When an O atom (bonded to 4 In; to 3 In without the defect; 3.99 Å from the defect) at interstitial H (charge -1; as a hydroxyl; nearest metals Ga at 2.5 Å, In at 2.6 Å, In at 2.8 Å, In at 2.8 Å and In at 3.1 Å) in reduced-density amorphous InGaZnO₄ (ρ = 5.24 g cm⁻³) is calculated with r²SCAN (remark: such values missed their lab check; a learned potential made the glass; metals trap two of the electrons, and in HSE06 such forms are almost never as stable as charge +1), the quadrupole coupling C_Q of ¹⁷O is 3.81 MHz and the field-gradient asymmetry η is 0.61.